Calculated properties

[GGA-PBEsol] Rb2Pd3Se4 (Fddd): formation energy = -0.71 eV per atom